Computed values

Ba<sub>2</sub>SO (Cc) | DFT (r2SCAN) (remark: doubtful: two programs disagree under PBEsol) | total energy with respect to the Pnnm-ordered phase: -18.02 meV atom⁻¹
CO<sub>2</sub> (P4<sub>2</sub>/mnm) | G0W0+BSE | E<sub>b</sub>^exc of the direct-exciton ground state: 4.904 eV | BSE refractive index at 589 nm: 1.479 [experiment: CO2 (solid, Pa-3): refractive index = 1.41 (at 589 nm)]
Ru<sub>2</sub>CoCu<sub>5</sub> (P3m1) | PET-OMat-S (machine-learned potential) (remark: without LO-TO splitting) | highest phonon wavenumber at q = 0 (without LO–TO splitting): 270 cm⁻¹
Ir<sub>3</sub>Ni<sub>2</sub>Cu (P3m1) | DFT (r2SCAN) | density of states within about 0.2 eV of the Fermi energy: 1.207 states/eV per atom
Mg<sub>3</sub>SeTe<sub>2</sub> (I-4m2) | PET-MAD-S 1.6 (machine-learned potential) | ΔE<sub>f</sub>: -1.20 eV atom⁻¹
TiTaMoIr (F-43m) | DFT-LDA | theoretical band-gap energy: 0.00 eV
L12 TiCo<sub>3</sub>, biaxially strained by +3% in the (110) plane | DFT (PBEsol) | mean carrier speed at the Fermi energy: 2.283 10⁵ m/s | spin polarisation of the electronic states near the Fermi level: -70.35 % | largest atomic spin magnetic moment: 1.137 μB | elastic strain energy: 21.11 meV atom⁻¹ | mean in-plane stress σ<sub>∥</sub> (positive = tensile): 10.72 GPa
Y<sub>2</sub>ScInP<sub>4</sub> (I-4m2) | DFT (r2SCAN) | ΔE<sub>f</sub>: -1.29 eV atom⁻¹
ordered In<sub>0.6</sub>Al<sub>0.4</sub>P (C2/m) | WC | density of states within about 0.2 eV of the Fermi energy: 0.454 states/eV per atom
Ni<sub>4</sub>BPb (P4/mmm) | DFT (r2SCAN) | bulk modulus B<sub>0</sub>: 155 GPa
Lu<sub>2</sub>SSe<sub>2</sub> (Immm), uniaxial strain ∥ [001]: +1% | DFT (r2SCAN) | orientationally averaged effective hole mass (harmonic average): 0.382 mₑ | elastic strain energy: 0.407 meV atom⁻¹ | uniaxial stress (tension positive): 0.600 GPa
Sc3AlSe3S3 (R3) | hybrid DFT (HSE06) | volume per atom: 21.7 Å³/atom
PbTe (P6<sub>3</sub>/mmc), initial structure: NiAs type | DFT (r2SCAN) | theoretical band-gap energy: 0.38 eV [experiment: PbTe (phase not stated): band gap = 0.3 eV (300 K, direct, at L point)]
BaRuF<sub>6</sub> (R-3m) | SOGGA | largest atomic spin magnetic moment: 1.516 μB
Ta2MnOs (P4/mmm) | SOGGA | net magnetic moment μ: 0.06 μB/atom
Ag<sub>5</sub>SbO<sub>4</sub>Se (P4/nmm) | hybrid DFT (HSE06) | theoretical minimum direct band gap: 1.174 eV
K<sub>2</sub>PdBr<sub>6</sub> (R-3) | HSE12 | theoretical band-gap energy: 1.69 eV
WCo<sub>6</sub> (I4/mmm) | DFT (r2SCAN) (remark: doubtful) | density of states within about 0.2 eV of the Fermi energy: 0.704 states/eV per atom
hexagonal diamond Si (P6<sub>3</sub>/mmc) | DFT (PBEsol) | electron effective mass m*: 0.27 mₑ [experiment: Si (phase not stated): electron mass = 0.19 m_e (smallest effective mass)]
U<sub>3</sub>Sb<sub>4</sub> (I-43d), biaxially strained by +1.6% in the (111) plane | DFT (r2SCAN) | net magnetic moment μ: 0.92 μB/atom [experiment: unstrained U3Sb4 (Th3P4 type, I-43d): saturation moment per atom = 0.686 μB]
NbP<sub>2</sub> (P6/mmm) | hybrid DFT (HSE06) | theoretical band-gap energy: 0.00 eV
La<sub>4</sub>TiAsTe<sub>2</sub> (P2/m) | mBEEF (remark: doubtful: it includes the strain energy of another functional's geometry) | ΔE<sub>f</sub>: -1.08 eV atom⁻¹
YScTl<sub>2</sub>Se<sub>4</sub> (P2/m) | DFT (r2SCAN) | ΔE<sub>f</sub>: -1.54 eV atom⁻¹
LaAu4Ga3 (P4/mmm) | DFT (r2SCAN) | density of states within about 0.2 eV of the Fermi energy: 0.451 states/eV per atom